Simulation summary

We ran DFT (r2SCAN) on Al23GdGeSi5O48 (P1) and found that its formation energy from the elements is -3.15 eV per atom. When AlZnCu4 (Pmmn) is calculated with DFT (r2SCAN), the atomic volume is 12.2 Å^3/atom. When Bi4La2O9 (P1) is calculated with DFT (r2SCAN), the incompressibility is 28 GPa. When the neutral As vacancy in V11SrAs8O35 (P4) (As-rich growth conditions) is calculated with r²SCAN+U, the formation energy is 2.05 eV. We ran RPBE on the (11-21) surface of MoNiP (P-62m) and found that its RPBE adsorption energy of N is -1.10 eV, its RPBE adsorption energy of O is -1.03 eV and its nitrogen adsorption energy minus oxygen adsorption energy calculated with the RPBE functional is -0.07 eV. We ran DFT (r2SCAN) on the (112) surface of HfFePt2 (I4/mmm) (slab: large) and found that its C adsorption energy (r2SCAN) is 2.55 eV, its O adsorption energy (r2SCAN) is -1.30 eV and its carbon adsorption energy minus oxygen adsorption energy with the r2SCAN meta-GGA functional is 3.85 eV. When MoY6O12 (R-3) is calculated with DFT (r2SCAN), the net magnetization is 0.00 μ_B/atom. We ran DFT (r2SCAN) on KPt4Si4 (I422) and found that its ρ is 9.36 g/cm3, its E_compound − E_competing phases is 200 meV per atom, its E_coh is 5.24 eV per atom and its density of states at the Fermi level is 0.32 per eV per atom. When KPt4Si4 (tetragonal, I4/mcm) is measured, the density is 9.34 g/cm³ (directly measured, not X-ray density).